Within GAM, Cu2ZnGeSe3Te (space group Cm) is found to have a mean density of states in a window of roughly ±0.4 eV centred on E_F of 0.167 states/eV per atom.
Within DFT-PBEsol, WSTe (space group F-43m) (lattice fixed to that of SnSTe) is found to have a mean density of states in a window of roughly ±0.4 eV centred on E_F of 0.802 states/eV per atom.
MgY2InO (space group P4/mmm) was studied in r²SCAN+rVV10, where its mean density of states in a window of roughly ±0.4 eV centred on E_F equals 0.482 states/eV per atom.
MgZn3Zr4Bi4 (space group I4mm) was studied in optB86b-vdW, where its mean density of states in a window of roughly ±0.4 eV centred on E_F equals 0.488 states/eV per atom.